Computed values

At the PBEsol+DMFT level, the point defect Cu(Nb) in fergusonite NbGdO4 (12.5% Cu doping) shows a long-time d-shell moment in the paramagnet (maximum over sites) of 0.018 μB and a max. instantaneous d moment of 0.899 μB.
According to PBEsol+DMFT, tetragonal CuNiCoTi [P4mm] has a long-time d-shell moment in the paramagnet (maximum over sites) of 0.276 μB, a max. instantaneous d moment of 1.608 μB and a quasiparticle mass enhancement of 1.522.
According to PBEsol+DMFT, monoclinic NiPSe3 [C2/m] (remark: not the ground state) has a long-time d-shell moment in the paramagnet (maximum over sites) of 1.777 μB and a max. instantaneous d moment of 1.851 μB.
At the PBEsol+DMFT level, monoclinic AlNi4Zr2Sb [C2/m] shows a long-time d-shell moment in the paramagnet (maximum over sites) of 0.059 μB, a max. instantaneous d moment of 1.022 μB and a quasiparticle mass enhancement of 1.179.